According to DFT-LDA, ZrPo [P6₃/mmc] (+1.5% uniaxial strain along [1-100], other dimensions held) has a lowest optical phonon at the zone centre (negative if imaginary) of 94.60 cm⁻¹.
According to r2SCAN-L, Ge2Sn3ZnO6 [P4mm] has a calculated band gap of 1.01 eV.